Gd2NiO4 (space group I4/mmm) by HSE → electronic dielectric constant 4.65, index of refraction 2.16, birefringence δ 0.103, normal-incidence reflectivity from ε_∞ 0.134, electronic polarizability volume 11.3 Å³ per formula unit